Calculated properties

InGaZnO4 (P2/m), Mg on Zn's site next to interstitial F, with its cations ordered, net spin 2 μB at charge +1 and 1 μB at charge 0, in a metastable form at charge 0
functional: HISS
remark: the same atoms are lower as another defect; the spin is unsure; from an extrapolated curve; such values missed their lab check
relaxation energy (charge +1, from the geometry of charge 0): 1.36 eV
Huang Rhys factor (charge +1, from the geometry of charge 0): 47

cubic Y2O3, Fe_Y, 6-fold O-coordinated Y site, mean distance 2.28 Å, total magnetic moment 5 μB for q = 0 and 4 μB for q = -1
functional: r²SCAN
remark: such values missed their lab check
relaxation energy (charge 0, from the geometry of charge -1): 1.08 eV
Huang Rhys factor (charge 0, from the geometry of charge -1): 20
effective phonon energy (charge 0, along the 0/-1 configuration coordinate): 49 meV
relaxation energy (charge -1, from the geometry of charge 0): 1.06 eV
Huang Rhys factor (charge -1, from the geometry of charge 0): 21
effective phonon energy (charge -1, along the 0/-1 configuration coordinate): 44 meV

MgO, Au_Mg, total magnetization (μB): 2 for q = +1, 1 for q = 0
functional: r²SCAN
remark: the spin is unsure; such values missed their lab check
relaxation energy (charge +1, from the geometry of charge 0): 1.17 eV
Huang Rhys factor (charge +1, from the geometry of charge 0): 18
effective phonon energy (charge +1, along the +1/0 configuration coordinate): 56 meV
relaxation energy (charge 0, from the geometry of charge +1): 1.26 eV
Huang Rhys factor (charge 0, from the geometry of charge +1): 19
effective phonon energy (charge 0, along the +1/0 configuration coordinate): 58 meV

β-Ga2O3 (C2/m), Be on Ga's site, on the Ga site with 4 O neighbours at a mean 1.84 Å, net spin 1 μB at charge 0 and 0 μB at charge -1
functional: r²SCAN
remark: from an extrapolated curve; such values missed their lab check
relaxation energy (charge 0, from the geometry of charge -1): 0.70 eV
Huang Rhys factor (charge 0, from the geometry of charge -1): 17

hafnon (HfSiO4), N_O, total magnetization (μB): 0 for q = +5, 1 for q = +4, metastable minimum for q = +4
functional: r²SCAN
remark: it has rearranged away from the named sites; the same atoms are lower as another defect; a lower electronic state was found; an unsure charge correction; such values missed their lab check
relaxation energy (charge +5, from the geometry of charge +4): 3.07 eV

sapphire (Al2O3), Pt_i, total magnetization (μB): 1 for q = -1, 0 for q = -2, metastable minimum for q = -1
functional: HSE
remark: one charge is never the lowest (negative U); such values missed their lab check
relaxation energy (charge -1, from the geometry of charge -2): 1.79 eV
relaxation energy (charge -2, from the geometry of charge -1): 2.47 eV

diamond (C), Y_C, total magnetization (μB): 1 for q = 0, 0 for q = -1
functional: HISS
remark: such values missed their lab check
relaxation energy (charge 0, from the geometry of charge -1): 0.35 eV
Huang Rhys factor (charge 0, from the geometry of charge -1): 12
effective phonon energy (charge 0, along the 0/-1 configuration coordinate): 29 meV
relaxation energy (charge -1, from the geometry of charge 0): 0.45 eV
Huang Rhys factor (charge -1, from the geometry of charge 0): 25
effective phonon energy (charge -1, along the 0/-1 configuration coordinate): 18 meV

AlN, Al_i, total magnetization (μB): 1 for q = 0, 0 for q = -1, metastable minimum for q = 0
functional: DD-r2SCAN
remark: such values missed their lab check
relaxation energy (charge 0, from the geometry of charge -1): 1.08 eV
Huang Rhys factor (charge 0, from the geometry of charge -1): 35
effective phonon energy (charge 0, along the 0/-1 configuration coordinate): 26 meV
relaxation energy (charge -1, from the geometry of charge 0): 0.96 eV
Huang Rhys factor (charge -1, from the geometry of charge 0): 30
effective phonon energy (charge -1, along the 0/-1 configuration coordinate): 27 meV

alpha-SnO (P4/nmm), V_O, total magnetization (μB): 0 for q = +2, 1 for q = +1
functional: HSE
remark: one charge is never the lowest (negative U); such values missed their lab check
relaxation energy (charge +2, from the geometry of charge +1): 0.63 eV
Huang Rhys factor (charge +2, from the geometry of charge +1): 32
effective phonon energy (charge +2, along the +2/+1 configuration coordinate): 16 meV
effective phonon energy (charge +1, along the +2/+1 configuration coordinate): 16 meV

rutile SnO2 (P42/mnm), N_O, total magnetization (μB): 2 for q = +3, 1 for q = +2
functional: DD-r2SCAN
remark: it has rearranged away from the named sites; one charge is never the lowest (negative U); such values missed their lab check
relaxation energy (charge +3, from the geometry of charge +2): 1.55 eV
Huang Rhys factor (charge +3, from the geometry of charge +2): 44
effective phonon energy (charge +3, along the +3/+2 configuration coordinate): 31 meV
relaxation energy (charge +2, from the geometry of charge +3): 1.72 eV
Huang Rhys factor (charge +2, from the geometry of charge +3): 47
effective phonon energy (charge +2, along the +3/+2 configuration coordinate): 33 meV

alpha-quartz GeO2 (P3121), B_Ge, total magnetization (μB): 1 for q = 0, 0 for q = -1
functional: HISS
remark: such values missed their lab check
relaxation energy (charge 0, from the geometry of charge -1): 1.60 eV
relaxation energy (charge -1, from the geometry of charge 0): 2.39 eV

rutile TiO2 (P42/mnm), Ni_Ti, total magnetization (μB): 2 for q = +2, 1 for q = +1
functional: HSE
remark: the same atoms are lower as another defect; the spin is unsure; one charge is never the lowest (negative U); depends on the cell's size; from an extrapolated curve; such values missed their lab check
relaxation energy (charge +2, from the geometry of charge +1): 1.06 eV
Huang Rhys factor (charge +2, from the geometry of charge +1): 33

Si, Gd_Si
functional: r2SCAN with HSE06 band edges
remark: not converged with the cell's size; a charge may not be stable; unreliable, as a larger cell changes the relaxation energy greatly; this method missed its lab check on levels
relaxation energy (hole capture at charge -1): 0.23 eV

alpha-quartz SiO2 (P3221), vacancy of O next to a vacancy of O, net spin 1 μB at charge +1 and 0 μB at charge 0, in a metastable form at charge 0
functional: DD-r2SCAN
remark: one charge is never the lowest (negative U); such values missed their lab check
relaxation energy (charge +1, from the geometry of charge 0): 1.35 eV
Huang Rhys factor (charge +1, from the geometry of charge 0): 29
effective phonon energy (charge +1, along the +1/0 configuration coordinate): 38 meV
relaxation energy (charge 0, from the geometry of charge +1): 1.37 eV
Huang Rhys factor (charge 0, from the geometry of charge +1): 27
effective phonon energy (charge 0, along the +1/0 configuration coordinate): 43 meV

monoclinic HfO2, nearest-neighbor Y_Hf–H_i pair, total magnetization (μB): 0 for q = 0, 1 for q = -1
functional: DD-r2SCAN
remark: one charge is never the lowest (negative U); such values missed their lab check
relaxation energy (charge 0, from the geometry of charge -1): 1.12 eV
Huang Rhys factor (charge 0, from the geometry of charge -1): 29
effective phonon energy (charge 0, along the 0/-1 configuration coordinate): 33 meV
effective phonon energy (charge -1, along the 0/-1 configuration coordinate): 31 meV

rhombohedral Bi2Se3 (R-3m), Ni_i
functional: r2SCAN+rVV10 with HSE06 band edges
remark: a lower state may be missing; a charge may not be stable; unreliable, as a larger cell changes the relaxation energy greatly; this method missed its lab check on levels
relaxation energy (hole capture at charge +1): 0.49 eV

beta-Si3N4, nearest-neighbor Ti_Si–V_N pair, 3-fold Si-coordinated N site, mean distance 1.73 Å, total magnetic moment 0 μB for q = +1 and 1 μB for q = 0
functional: r²SCAN
remark: such values missed their lab check
relaxation energy (charge +1, from the geometry of charge 0): 0.74 eV
Huang Rhys factor (charge +1, from the geometry of charge 0): 14
effective phonon energy (charge +1, along the +1/0 configuration coordinate): 45 meV
relaxation energy (charge 0, from the geometry of charge +1): 0.76 eV
Huang Rhys factor (charge 0, from the geometry of charge +1): 13
effective phonon energy (charge 0, along the +1/0 configuration coordinate): 47 meV

zinc-blende GaAs (F-43m), O on As's site next to a vacancy of As, net spin 0 μB at charge +2 and 1 μB at charge +1, in a metastable form at charge +2
functional: HISS
remark: one charge is never the lowest (negative U); such values missed their lab check
relaxation energy (charge +2, from the geometry of charge +1): 0.58 eV
Huang Rhys factor (charge +2, from the geometry of charge +1): 49
effective phonon energy (charge +2, along the +2/+1 configuration coordinate): 12 meV
relaxation energy (charge +1, from the geometry of charge +2): 0.38 eV
Huang Rhys factor (charge +1, from the geometry of charge +2): 43
effective phonon energy (charge +1, along the +2/+1 configuration coordinate): 9 meV

GaN, nearest-neighbor Cd_Ga–Mg_Ga pair, total magnetization (μB): 2 for q = 0, 1 for q = -1
functional: DD-r2SCAN
remark: from an extrapolated curve; such values missed their lab check
relaxation energy (charge 0, from the geometry of charge -1): 0.31 eV
Huang Rhys factor (charge 0, from the geometry of charge -1): 7.3

ordered AlSb0.75As0.25 (P-43m), Pd_Al, alloy with ordered site occupancies
functional: r2SCAN+rVV10 with HSE06 band edges
remark: unreliable, as a larger cell changes the relaxation energy greatly
relaxation energy (hole capture at charge -1): 0.13 eV
mean phonon energy (hole capture at charge -1): 23 meV

beta-SiC, Pt_Si, total magnetization (μB): 0 for q = +2, 1 for q = +1
functional: r²SCAN
remark: the same atoms are lower as another defect; such values missed their lab check
relaxation energy (charge +2, from the geometry of charge +1): 0.25 eV
Huang Rhys factor (charge +2, from the geometry of charge +1): 3.8
effective phonon energy (charge +2, along the +2/+1 configuration coordinate): 54 meV
relaxation energy (charge +1, from the geometry of charge +2): 0.26 eV
Huang Rhys factor (charge +1, from the geometry of charge +2): 3.7
effective phonon energy (charge +1, along the +2/+1 configuration coordinate): 57 meV

cuprite (Cu2O), N_O, total magnetization (μB): 1 for q = 0, 0 for q = -1
functional: HISS
remark: such values missed their lab check
relaxation energy (charge 0, from the geometry of charge -1): 0.11 eV
Huang Rhys factor (charge 0, from the geometry of charge -1): 8.7
effective phonon energy (charge 0, along the 0/-1 configuration coordinate): 9 meV
relaxation energy (charge -1, from the geometry of charge 0): 0.13 eV
Huang Rhys factor (charge -1, from the geometry of charge 0): 10
effective phonon energy (charge -1, along the 0/-1 configuration coordinate): 10 meV

wurtzite BeO, B_Be, total magnetization (μB): 0 for q = -3, 1 for q = -4, metastable minimum for q = -3
functional: DD-r2SCAN
remark: the same atoms are lower as another defect; an unsure charge correction; such values missed their lab check
relaxation energy (charge -3, from the geometry of charge -4): 1.69 eV
Huang Rhys factor (charge -3, from the geometry of charge -4): 23
effective phonon energy (charge -3, along the -3/-4 configuration coordinate): 66 meV
relaxation energy (charge -4, from the geometry of charge -3): 1.96 eV
Huang Rhys factor (charge -4, from the geometry of charge -3): 26
effective phonon energy (charge -4, along the -3/-4 configuration coordinate): 69 meV

bixbyite In2O3, As_O, total magnetization (μB): 0 for q = +3, 1 for q = +2, metastable minimum for q = +3
functional: DD-r2SCAN
remark: it has rearranged away from the named sites; a lower electronic state was found; one charge is never the lowest (negative U); from an extrapolated curve; such values missed their lab check
relaxation energy (charge +2, from the geometry of charge +3): 1.97 eV